Computed values

We ran DFT-r2SCAN on the (001) surface of V2B3 in Cmcm (8.9 Å film) and found that its calculated band gap is 0.00 eV.